Computed values

Task: estimate the HSE06 result for TiTaIrPtGe2 in #160.
Answer: calculated least direct gap 1.91 eV, density 11.99 g/cm³ and energy above competing phases 9 meV/atom

Task: estimate the HSE06 result for Pb7Bi4Te11Se2 in #2.
Answer: calculated least direct gap 1.14 eV

Task: estimate the r2SCAN result for zincblende BeS in #216.
Answer: calculated least direct gap 6.21 eV

Q: What does HSE06 give for ZnMoO4 in P2/c?
A: The calculated least direct gap is 3.57 eV and the calculated band gap with spin-orbit coupling is 3.56 eV.
When it is measured, the band gap is 3.22 eV (wolframite).

Q: What does HSE06 give for calcium tin telluride (Ca3SnTe4) in #123?
A: The calculated least direct gap is 0.97 eV.

Task: estimate the HSE06 result for copper scandium selenide (Cu9Sc5Se12) in #6.
Answer: calculated least direct gap 1.14 eV

Q: What does HSE06 give for NbPO2N2 in #109?
A: The calculated least direct gap is 2.54 eV, the calculated band gap with spin-orbit coupling is 2.34 eV, the density is 5.00 g/cm³ and the energy above competing phases is 66 meV/atom.

Q: What does HSE06 give for AgScS2 in P-3m1?
A: The calculated least direct gap is 2.27 eV and the calculated band gap with spin-orbit coupling is 1.84 eV.

Q: What does HSE06 give for yttrium tungsten oxide (Y2W3O12) in #15?
A: The calculated least direct gap is 5.33 eV and the calculated band gap with spin-orbit coupling is 5.23 eV.

Q: What does HSE06+D3 give for BaBiO2I in #141?
A: The calculated least direct gap is 4.26 eV, the density is 7.03 g/cm³ and the energy above competing phases is 6 meV/atom.

Task: estimate the HSE06 result for magnesium zinc selenide (MgZn4Se5) in #156.
Answer: calculated least direct gap 2.51 eV and calculated band gap with spin-orbit coupling 2.37 eV

Q: What does HSE06 give for yttrium osmium beryllium boride (YOsBeB) in #33?
A: The calculated least direct gap is 0.40 eV.